With G0W0@r2SCAN (with r2SCAN's spin-orbit coupling added), we obtain for elpasolite Cs2NaLuBr6 a minimum vertical band gap from one-shot GW with spin-orbit coupling of 7.12 eV and a calculated G₀W₀+SOC gap difference Eg(direct) − Eg(fundamental) of 0.00 eV.
With G0W0@r2SCAN (with r2SCAN's spin-orbit coupling added), we obtain for Cs2NaIrI6 in Fm-3m a minimum vertical band gap from one-shot GW with spin-orbit coupling of 2.19 eV and a calculated G₀W₀+SOC gap difference Eg(direct) − Eg(fundamental) of 0.00 eV.
With G0W0@r2SCAN (with r2SCAN's spin-orbit coupling added), we obtain for Li2SeBr6 in R-3 a minimum vertical band gap from one-shot GW with spin-orbit coupling of 3.86 eV and a calculated G₀W₀+SOC gap difference Eg(direct) − Eg(fundamental) of 0.10 eV.
With G0W0@r2SCAN (with r2SCAN's spin-orbit coupling added), we obtain for CsAu3S2 in P-3m1 a minimum vertical band gap from one-shot GW with spin-orbit coupling of 2.97 eV and a calculated G₀W₀+SOC gap difference Eg(direct) − Eg(fundamental) of 0.00 eV.
Calculations on Ba2Bi2O2S3 in C2/m with G0W0@r2SCAN (with r2SCAN's spin-orbit coupling added) yield a minimum vertical band gap from one-shot GW with spin-orbit coupling of 2.22 eV and a calculated G₀W₀+SOC gap difference Eg(direct) − Eg(fundamental) of 0.07 eV.
With G0W0@r2SCAN (with r2SCAN's spin-orbit coupling added), we obtain for Hg3TeI in C2/m a minimum vertical band gap from one-shot GW with spin-orbit coupling of 1.14 eV and a calculated G₀W₀+SOC gap difference Eg(direct) − Eg(fundamental) of 0.00 eV.
Calculations on BaZnAsF in P4/nmm with G0W0@r2SCAN (with r2SCAN's spin-orbit coupling added) yield a minimum vertical band gap from one-shot GW with spin-orbit coupling of 1.22 eV and a calculated G₀W₀+SOC gap difference Eg(direct) − Eg(fundamental) of 0.00 eV.
With G0W0@r2SCAN (with r2SCAN's spin-orbit coupling added), we obtain for Tl3AsS3 in R3m a minimum vertical band gap from one-shot GW with spin-orbit coupling of 1.75 eV and a calculated G₀W₀+SOC gap difference Eg(direct) − Eg(fundamental) of 0.00 eV.
With G0W0@r2SCAN (with r2SCAN's spin-orbit coupling added), we obtain for NaI in Fm-3m a minimum vertical band gap from one-shot GW with spin-orbit coupling of 5.90 eV and a calculated G₀W₀+SOC gap difference Eg(direct) − Eg(fundamental) of 0.00 eV.
With G0W0@r2SCAN, we obtain for (H3O)2LiAlF6 in P-3m1 a minimum vertical band gap from one-shot GW with spin-orbit coupling of 12.41 eV and a calculated G₀W₀+SOC gap difference Eg(direct) − Eg(fundamental) of 0.00 eV.
Calculations on K2NaAlH5 in Pmm2 with G0W0@r2SCAN yield a minimum vertical band gap from one-shot GW with spin-orbit coupling of 1.65 eV and a calculated G₀W₀+SOC gap difference Eg(direct) − Eg(fundamental) of 0.04 eV.
With G0W0@r2SCAN (with r2SCAN's spin-orbit coupling added), we obtain for LiBa2AsTe in P63/mmc a minimum vertical band gap from one-shot GW with spin-orbit coupling of 2.56 eV and a calculated G₀W₀+SOC gap difference Eg(direct) − Eg(fundamental) of 0.42 eV.
With G0W0@r2SCAN, we obtain for K2P3 in Fmmm a minimum vertical band gap from one-shot GW with spin-orbit coupling of 1.97 eV and a calculated G₀W₀+SOC gap difference Eg(direct) − Eg(fundamental) of 0.00 eV.
Calculations on Li8Bi2PdO10 in C2/m with G0W0@r2SCAN (with r2SCAN's spin-orbit coupling added) yield a minimum vertical band gap from one-shot GW with spin-orbit coupling of 2.81 eV and a calculated G₀W₀+SOC gap difference Eg(direct) − Eg(fundamental) of 0.07 eV.
With G0W0@r2SCAN (with r2SCAN's spin-orbit coupling added), we obtain for Cs2LiYI6 in Fm-3m a minimum vertical band gap from one-shot GW with spin-orbit coupling of 5.02 eV and a calculated G₀W₀+SOC gap difference Eg(direct) − Eg(fundamental) of 0.00 eV.
With G0W0@r2SCAN (with r2SCAN's spin-orbit coupling added), we obtain for BaSc2Se4 in Cmcm a minimum vertical band gap from one-shot GW with spin-orbit coupling of 2.24 eV and a calculated G₀W₀+SOC gap difference Eg(direct) − Eg(fundamental) of 0.46 eV.